Calculated properties

HSE06 hybrid DFT gives Cs3FO4S (P-43m) a volume of 24 Å³ per atom. r2SCAN+rVV10 predicts that Sb_Sn (site 1 of 2) in HfSe8Sn2Zr (P3m1) (1 out of 6) has a substitution energy of 0.9 eV. DFT (PBEsol) predicts that Cu6Ir3NbRu6 (P3m1) has a density of states within about 0.4 eV of the Fermi level of 0.799 states/eV per atom and an energy of mixing from Cu3Ru3Ir2 and Cu3Ru3Nb2 in the P-3m1 structure of 28.25 meV/atom. HSE06 hybrid DFT gives the Br4CaK2(100) surface (C2/m) (thickness t = 12.2 Å) an ionization potential of 7.0 eV. r2SCAN meta-GGA gives Pb7S2Se3Te2 (P-1) a lattice constant a of 4.396 Å, a lattice constant b of 7.635 Å and a lattice constant c of 13.19 Å. DFT-LDA predicts that Te2Zr3 (I4/mmm) has a density of states within about 0.4 eV of the Fermi level of 0.780 states/eV per atom. r2SCAN meta-GGA predicts that a two-dimensional crystal of GeS6Sn5 (remark: doubtful) has an ionization potential of 5.0 eV. r2SCAN+SOC gives P_N (site 2 of 3) in Hf5N5Sc (P-1) (1 out of 15) a density of states within about 0.4 eV of the Fermi level of 0.315 states/eV per atom. OFR2 predicts that neutral V_Hf (site 1 of 2) in C6Hf3NbTa2 (P-1) (pure-element reservoirs, 24-atom supercell) (remark: doubtful: it includes the strain energy of another functional's geometry) has a defect formation energy of 6.6 eV. r2SCAN meta-GGA gives Te_P (site 2 of 5) in a sheet of AsP5 (1 out of 25) a lattice constant a of 3.410 Å, a lattice constant b of 14.18 Å, a height between the outermost atoms of 3.158 Å, a mean distance from the doped site to its 3 nearest neighbours of 2.594 Å and a change in area per atom of 0.874 %. SOGGA gives the SnYbZn(10-10) surface (P6_3mc) (thickness t = 8.0 Å) a work function of 4.2 eV. r2SCAN meta-GGA predicts that I_Cl (site 2 of 3) in Cl6HgK2Mn (P-1) (1 out of 18) (remark: not the ground state) has a net spin moment of the cell of 15 μB and a largest spin moment on one atom of 4.497 μB. DFT-LDA predicts that Sb_P (site 1 of 2) in sodium yttrium diphosphate (P2_1) (1 out of 8) (remark: doubtful: it includes the strain energy of another functional's geometry) has a substitution energy of 5.3 eV. r2SCAN meta-GGA gives the (11-20) surface of MgZn2SSe2 (P3m1) (4.0 Å film) a surface energy of 0.4 J/m². rev-vdW-DF2 predicts that the Sb6Y5Zr(010) surface (C2/m) (thickness t = 12.8 Å) (remark: doubtful: it includes the strain energy of another functional's geometry) has a surface energy of 1.2 J/m². PBEsol+SOC predicts that Au4RuSc5 (P4/mmm) has a density of states within about 0.4 eV of the Fermi level of 0.704 states/eV per atom.